First-principles data

Task: estimate the r2SCAN+rVV10 result for NaK4Rb3Br8 (R-3m, No. 166).
Answer: mh* (ab plane) 3.1 m_e and c-axis hole mass mh,c 3.1 m_e